DFT results

compound	symmetry	case	theory	remark	result
HfZr3O8	Pmm2	+2.25% shear strain between [100] and [010]	GGA-PBE	-	mean distance to the nearest neighbour 2.073 Å; shortest distance from Zr to its first shell of neighbours 2.074 Å; longest distance from Zr to its first shell of neighbours 2.081 Å
ordered In0.25Ga0.75Se	Cm	-	PBE+D3(BJ)	-	shortest distance from In to its first shell of neighbours 2.586 Å; longest distance from In to its first shell of neighbours 2.633 Å
PbSnSSe	R3m	-1.6% (0001) biaxial strain	LDA	-	energy relative to the unstrained cell 3.563 meV/atom; mean in-plane stress, positive in tension -1.405 GPa
SnGe2Te3	C2/m	-	GGA-PBEsol	-	computed smallest direct gap 0.307 eV
VCoSi	F-43m	+3% (001) biaxial strain	GGA-PBEsol	doubtful	static dielectric constant 45
A15 Mo3Ga	Pm-3n	-2% biaxial strain in the (001) plane	PET-MAD-S 1.6 (machine-learned potential)	-	energy relative to the unstrained cell 16.32 meV/atom; mean in-plane stress, positive in tension -9.191 GPa
Hf2Nb2TiC5	I4mm	-	PET-OMat-S (machine-learned potential)	-	lowest optical phonon at the zone centre (negative if imaginary) 97.58 cm⁻¹
ordered NbAs0.5P0.5	Imm2	-0.8% (001) biaxial strain	GGA-PBEsol	doubtful	mean Fermi velocity 3.243 10⁵ m/s
CoPt2Ni	Cmmm	-	optB86b-vdW	not the ground state	density of states within about 0.4 eV of the Fermi level 1.560 states/eV per atom; largest spin moment on one atom 1.767 μB
TaNb2AsO10	Pm	uniaxial strain ε = -3% along [010]	SCAN	-	mean electron effective mass 0.76 m_e
SrPbHf2O6	Pmm2	+3% (001) biaxial strain	GGA-PBE	-	computed band gap 3.0 eV
η-AuSn4	Ccce	+1.5% biaxial strain in the (010) plane, other dimensions held	GGA-PBEsol	-	density of states within about 0.2 eV of the Fermi level 0.468 states/eV per atom; energy relative to the unstrained cell 4.522 meV/atom; mean in-plane stress, positive in tension 1.920 GPa
Si2CSn	Pmm2	at 3 GPa	GGA-PBE	-	volume 17 Å³/atom
GeSi5	I-4m2	biaxially strained by -1.5% in the (110) plane, cell otherwise fixed	GGA-PBE	-	energy relative to the unstrained cell 6.143 meV/atom; mean in-plane stress, positive in tension -3.186 GPa
ordered W0.25Mo0.75S0.25Se1.75	-	two-dimensional (2D) nanosheet, +1% in-plane biaxial strain	WC	doubtful	hole mass (harmonic mean over directions) 0.530 m_e
MnCo3	P-6m2	-	MEAM (force field)	-	bulk modulus 184 GPa
Cd2GaTaP4	Pmm2	-	PET-OMat-S (machine-learned potential)	-	shear modulus (Hill average) 17.89 GPa; Young's modulus (Hill average) 48.98 GPa; Poisson's ratio (Hill average) 0.369; longitudinal speed of sound in a polycrystal 4.084 km/s; transverse speed of sound in a polycrystal 1.860 km/s; elastic Debye temperature 216.2 K
In4AlGaSb6	P3m1	-1.6% (0001) biaxial strain	GGA-PBE	doubtful	energy relative to the unstrained cell 4.937 meV/atom
Ag2CuSn	Pmn21	-	r²SCAN	-	volume 17 Å³/atom
ordered WSe0.5Te1.5	P3m1	-	LDA (VWN)	-	computed smallest direct gap 0.949 eV
CP2	Pa-3	-	MACE-MPA-0 (machine-learned potential)	-	formation energy 1.4 eV/atom
PtSn3P2	P1	-1.6% (001) biaxial strain	GGA-PBE	-	density of states within about 0.4 eV of the Fermi level 0.156 states/eV per atom
Zr3VC4	Pm-3m	-1% biaxial strain in the (110) plane	PET-OMat-S (machine-learned potential)	-	energy relative to the unstrained cell 3.815 meV/atom; mean in-plane stress, positive in tension -5.100 GPa
MgCuClBr3	-	two-dimensional (2D) nanosheet	BLYP	-	density of states within about 0.2 eV of the Fermi level 0.393 states/eV per atom; spin polarisation near the Fermi level -35.20 %; largest spin moment on one atom 0.393 μB